- Zn₇Se₆Te (Imm2): DFT-PBEsol hole mass (harmonic mean over directions) 0.265 m_e, shear modulus (Hill average) 28.05 GPa, Young's modulus (Hill average) 73.18 GPa, Poisson's ratio (Hill average) 0.305, longitudinal speed of sound in a polycrystal 4.284 km/s, transverse speed of sound in a polycrystal 2.271 km/s
- AlPOTe₃ (P1): DFT (LDA) (remark: doubtful) hole mass (harmonic mean over directions) 1.115 m_e
- MgLa2ZrO6 (C2/m): MS1 (remark: doubtful) hole mass (harmonic mean over directions) 2.003 m_e
- KLaGeF₆ (P3): DFT (LDA) hole mass (harmonic mean over directions) 2.713 m_e